DFT results

r²SCAN+rVV10 with HSE06 band edges predicts that a rock-salt LiF(100)/orthorhombic Sr₃Sn₂O₇(100) junction has a valence band offset of LiF with respect to Sr₃Sn₂O₇ of -3.64 eV and a conduction band offset of LiF with respect to Sr₃Sn₂O₇ of 4.07 eV. r²SCAN+rVV10 gives Tl₅Cd₆Sn₂Te₅F₁₁ [P4̄m2] (non-spin-polarized) a formation energy per atom of -1.59 eV/atom. r²SCAN+rVV10 gives Y₃Co₂Te₂ [P3̄m1] a bulk modulus B of 75 GPa. r²SCAN+rVV10 predicts that Fm-3m KBr(100) on Pnnm FeSe2(010) has an interface separation energy of 0.319 J/m^2, a shortest film–substrate distance of 3.11 Å and an interfacial dipole shift of -1.35 eV. r²SCAN+rVV10 predicts that P4/nmm LaOCl(001) on Pnma CsPbBr3(010) has an interface separation energy of 0.359 J/m^2, a shortest film–substrate distance of 2.90 Å and an interfacial dipole shift of 0.113 eV. r2SCAN gives an Y₃Si₅/InAlP₂(001) stack an interfacial energy γ of -0.322 J/m^2. r²SCAN+rVV10 gives orthorhombic Sr₂Nb₂O₇(010) covered by tetragonal SnO₂(100) an interface separation energy of 0.586 J/m^2, a shortest film–substrate distance of 2.27 Å and an interfacial dipole shift of 1.07 eV. r²SCAN+rVV10 with HSE06 band edges predicts that Pm-3m BaZrO3(110) on F-43m GaAs(110) has a valence band offset of BaZrO₃ with respect to GaAs of -3.31 eV and a conduction band offset of BaZrO₃ with respect to GaAs of 0.0609 eV. r2SCAN gives a Rh₂Si/Si(100) stack an interfacial energy γ of 0.459 J/m^2. r2SCAN predicts that ZrH3 [Pm-3n] has a bulk modulus B of 147 GPa. r²SCAN+rVV10 gives trigonal CaCd₂Sb₂(0001) covered by cubic NaCl(100) an interface separation energy of 0.385 J/m^2, a shortest film–substrate distance of 2.82 Å and an interfacial dipole shift of -0.872 eV. the RPA on formation and cohesion (on r²SCAN's orbitals) predicts that Ti3TaN [Pm-3m] has an E_coh (RPA) of 6.03 eV/atom. HSE06 + SOC predicts that the GaAs/AlAs interface, strained to In₀.₃₁₂₅Ga₀.₆₈₇₅As (001) has a conduction band offset of AlAs with respect to GaAs of 0.247 eV, a valence band offset of GaAs with respect to AlAs of 0.597 eV, a theoretical energy gap of GaAs of 0.954 eV and a theoretical energy gap of AlAs of 1.80 eV. In experiments on the interface of GaAs with AlAs, the conduction band offset is 0.29 eV (AlAs's edge is the higher, 300 K) and the valence band offset is 0.5 eV (GaAs's edge is the higher). r²SCAN+rVV10 predicts that Fm-3m Al(100) on P4/nmm LaOCl(001) (remark: this method failed a lab check: work of separation) has an interface separation energy of 0.244 J/m^2. r²SCAN+rVV10 with HSE06 band edges predicts that a cubic SrTiO₃(100)/cubic RuS₂(100) junction has a valence band offset of SrTiO₃ with respect to RuS₂ of -0.426 eV and a conduction band offset of SrTiO₃ with respect to RuS₂ of 1.16 eV. r²SCAN+rVV10 predicts that trigonal SnS₂(0001) covered by body-centered tetragonal In(101) has a shortest film–substrate distance of 2.93 Å and an interfacial dipole shift of -1.34 eV. HSE06 + SOC predicts that the In₀.₂₅Ga₀.₇₅As₀.₆₈₇₅Sb₀.₃₁₂₅/In₀.₂₅Al₀.₅₆₂₅Ga₀.₁₈₇₅As₀.₆₂₅Sb₀.₃₇₅ interface, strained to InP (001) has a conduction band offset of In₀.₂₅Al₀.₅₆₂₅Ga₀.₁₈₇₅As₀.₆₂₅Sb₀.₃₇₅ with respect to In₀.₂₅Ga₀.₇₅As₀.₆₈₇₅Sb₀.₃₁₂₅ of 0.570 eV, a valence band offset of In₀.₂₅Ga₀.₇₅As₀.₆₈₇₅Sb₀.₃₁₂₅ with respect to In₀.₂₅Al₀.₅₆₂₅Ga₀.₁₈₇₅As₀.₆₂₅Sb₀.₃₇₅ of 0.221 eV, a theoretical energy gap of In₀.₂₅Ga₀.₇₅As₀.₆₈₇₅Sb₀.₃₁₂₅ of 0.550 eV and a theoretical energy gap of In₀.₂₅Al₀.₅₆₂₅Ga₀.₁₈₇₅As₀.₆₂₅Sb₀.₃₇₅ of 1.34 eV. r²SCAN+rVV10 with HSE06 band edges gives a hexagonal ZnO(112̄0)/orthorhombic CsS(011) junction a valence band offset of ZnO with respect to CsS of -1.61 eV and a conduction band offset of ZnO with respect to CsS of -1.79 eV. r2SCAN predicts that Na4AlSi7ON11 [P1] has a formation energy per atom of -1.37 eV/atom. r²SCAN+rVV10 with HSE06 band edges gives I4/mcm Ta2Si(101) on Fm-3m CaO(100) (remark: this method failed a lab check: a barrier's change between two metals on one substrate) a barrier height ΦBn of 1.29 eV and a barrier height ΦBp of 4.03 eV. r²SCAN+rVV10 predicts that P63/mmc Mg(10-10) on Fm-3m MgO(100) has a shortest film–substrate distance of 2.20 Å and an interfacial dipole shift of 1.61 eV. r²SCAN+rVV10 with HSE06 band edges gives a tetragonal BaTiO₃(110)/monoclinic BiScO₃(010) junction a valence band offset of BaTiO₃ with respect to BiScO₃ of -0.238 eV and a conduction band offset of BaTiO₃ with respect to BiScO₃ of -0.540 eV. r²SCAN+rVV10 with HSE06 band edges gives a fluorite CaF₂(111)/rhombohedral RbHoO₂(101̄1) junction, coincidence cell 3 (remark: 4f levels left out) a valence band offset of CaF₂ with respect to RbHoO₂ of -3.27 eV and a conduction band offset of CaF₂ with respect to RbHoO₂ of 1.16 eV. r2SCAN gives Ti₆SnC₃ [P6₃/mmc] an atomic volume of 13.9 Å3/atom.